SOGGA predicts that In3AlNP3 (space group Cm) has a calculated band gap of 0.00 eV.

r2SCAN predicts that Ag2CdGeSTe3 (space group Ama2) has a calculated band gap of 0.00 eV.